ZrTiIr6 (Fm-3m), +0.8% uniaxial strain along [001] | TM | cell volume per atom: 14.8 A^3/atom
Ni6Au2SnPb11 (Pm) | DFT-HSE06 | cell volume per atom: 22.2 A^3/atom